First-principles data

With HSE06 (relaxed in HSE06), we obtain for interstitial H in amorphous In-Si oxide (In:Si = 14:1) (152-atom sample no. 2) (remark: a learned potential made the glass; the activation energy is too high, to judge by measurements on In-Ga-Zn oxides) a long-range migration barrier from the lowest-energy site, charge state +1 of 1.27 eV.